First-principles data

- SrPb2F6 [Immm], (001) surface plane, 6.2 Å film: r2SCAN conduction band minimum below the vacuum level 1.89 eV
- SrAg2Te2 [C2/c], (001) surface plane, 13.5 Å film: HSE06 conduction band minimum below the vacuum level 3.31 eV
- Cd4FeOSe4 [I-4], (100) surface plane, 9.1 Å film: HSE06 (remark: doubtful) conduction band minimum below the vacuum level 4.98 eV
- Rb2UO4 [I4/mmm], (100) surface plane, 6.5 Å film: TASK conduction band minimum below the vacuum level 2.19 eV
- CuInTe2 [Pmn21], (100) surface, 11.0 Å film: HSE06 conduction band minimum below the vacuum level 3.88 eV
- CaZrO3, (010) surface slab, about 10 Å thick (on the ordered crystal's own axes), with Mg for the outermost Ca: r2SCAN conduction band minimum below the vacuum level 1.98 eV
- Rb2MgCl2I2 [I4/mmm], (100) surface plane, 12.7 Å film: r2SCAN+rVV10 conduction band minimum below the vacuum level 1.67 eV
- Al2Si2P3Br3 [P31m], two-dimensional (2D) nanosheet, 1 layer: sX-LDA (remark: doubtful) conduction band minimum below the vacuum level 3.74 eV
- Cu2ZrF8 [I422], (101) surface, 14.1 Å film: HSE06 conduction band minimum below the vacuum level 5.66 eV
- Cd3Zn2SeTe4 [I-4m2], (100) surface, 8.8 Å film: LDA conduction band minimum below the vacuum level 4.11 eV
- NaSrAs [F-43m], (110) surface plane, 7.6 Å film: HSE06 conduction band minimum below the vacuum level 2.70 eV
- In2Ga2N3As [Cm], (010) surface plane, 6.8 Å film: HSE06 conduction band minimum below the vacuum level 4.16 eV
- K2LiInAs2 [Cmce], (110) surface, 9.9 Å film: r2SCAN conduction band minimum below the vacuum level 2.56 eV
- SnGe2 [I-4m2], (100) surface plane, 8.4 Å film, hydrogen-capped: HSE06 conduction band minimum below the vacuum level 3.64 eV
- AgBS2 [C2/c], (001) surface, 11.6 Å film: LDA conduction band minimum below the vacuum level 4.28 eV
- PbSn2S2Se [Cmc21], (110) surface plane, 17.0 Å film: LDA (remark: doubtful: the cells may differ in a second way, such as a distortion that only some of them made, so their differences needn't come from the stated change) conduction band minimum below the vacuum level 3.91 eV
- CsAuTe2Se [C2/c], (110) surface plane, 11.6 Å film: TPSS conduction band minimum below the vacuum level 3.42 eV
- YBr3, neutral Y vacancy in a sheet, 32-atom cell: r2SCAN conduction band minimum below the vacuum level 6.17 eV
- CdHg2S3 [Cc], (010) surface plane, 6.2 Å film: HLE16 conduction band minimum below the vacuum level 5.14 eV
- BeP2 [P21/c], (001) surface plane, 10.3 Å film: PBEsol conduction band minimum below the vacuum level 4.88 eV
- diamond cubic Si [Fd-3m], (311) surface, 6.6 Å film, hydrogen-capped: PBEsol conduction band minimum below the vacuum level 3.49 eV
- K2CdSnS4 [I-4], (100) surface plane, 7.2 Å film: vdW-DF2 conduction band minimum below the vacuum level 4.20 eV
- HgS [Pmmn], (100) surface plane, 8.4 Å film: sX-LDA conduction band minimum below the vacuum level 4.96 eV
- LaInOSe2 [Aem2], (110) surface plane, 5.3 Å film: r2SCAN conduction band minimum below the vacuum level 3.29 eV
- Pb2SnS3 [Pmmn], (010) surface, 12.4 Å film: HSE06 conduction band minimum below the vacuum level 3.01 eV
- Ba2BiNbO6 [C2/m], (010) surface plane, 12.0 Å film: mBEEF conduction band minimum below the vacuum level 2.49 eV
- ordered Rb0.5Li0.5Cl [P4/nmm], (100) surface plane, 11.8 Å film: PBEsol conduction band minimum below the vacuum level 1.48 eV
- orthorhombic ZnGeN2, (010) surface plane, 6.4 Å film: vdW-DF-cx conduction band minimum below the vacuum level 4.17 eV
- BeAg2SnS4 [I-42m], (100) surface plane, 13.1 Å film: PBEsol conduction band minimum below the vacuum level 4.52 eV
- Ga4Te2SeS, sheet: PBEsol+D3 conduction band minimum below the vacuum level 3.92 eV
- BeZn2Te3 [Imm2], (100) surface, 10.4 Å film: HSE12 conduction band minimum below the vacuum level 3.05 eV
- orthorhombic LaYO3 [Pnma], (001) surface plane, 11.7 Å film: r2SCAN conduction band minimum below the vacuum level 1.52 eV